compound & space group & system & theory & remark & result \\
\hline
VAu₄ & I4/mmm, tetragonal & +3% (001) biaxial strain, out-of-plane dimension fixed & LDA (VWN) & - & near-Fermi-level density of states (DOS, window half-width ≈ 0.2 eV) 0.709 states/eV per atom \\
ReSeTe & P3m1, trigonal & at the lattice parameters of CrSeTe & vdW-DF-cx & - & theoretical electronic band gap 0.0 eV \\
Cd₆Te₅Se & Cm, monoclinic & (010) plane strained biaxially by +0.75% & r2SCAN meta-GGA & without LO-TO splitting & highest optical phonon frequency at Γ 170 1/cm \\
calcium hexafluorotitanate & Fm3̄m, cubic & uniaxially strained by +2% along [110], zero transverse strain & DFT-LDA & - & strain energy per atom 1.543 meV per atom; uniaxial stress (tension positive) 2.101 GPa \\